Calculations on an O vacancy near the interface of amorphous HfO₂ on monolayer MoS₂ (distance to interface 1 = 5.2 Å, in a-HfO₂, Hf coordination number 4) with HSE06+D3(BJ) (remark: one site in one model; one charge is only metastable; a nearby site is lower; a lower state of another sort isn't counted; not converged with the cell's size; a lower structure may be missing; this method missed its lab check; includes rebonding) yield a vertical level above valence band of monolayer MoS2 (charge +1 to +2) of 1.19 eV, a relaxation energy after the vertical transition (charge +1 to +2) of 1.93 eV and a mass-weighted displacement ΔQ between the charge states (+2/+1) of 25.2 amu^½ Å.